Calculated properties

formula  space group  experiment  method  energy of formation [eV/atom]
V2SiSe5  R-3m  -  r2SCAN+rVV10  -0.68
K4LiSn2N3  C2/c  -  r²SCAN  -0.25
manganese iron phosphide (MnFe8P)  P6_3/mmc  -  r²SCAN  -0.09
B4 magnesia  -  MgO (Fm-3m): formation enthalpy -603 kJ/mol (from combustion enthalpy of the element)  r2SCAN+rVV10  -2.89
Mn2PtO6  P42/mnm  -  r²SCAN  -1.54
SrSb2B2O7  R32  -  r²SCAN  -2.26
strontium magnesium sulfide (Sr2Mg3S5)  I4/mmm  -  r²SCAN  -1.73
Mg3Mo2O8F2  R-3m  -  r2SCAN+rVV10  -2.67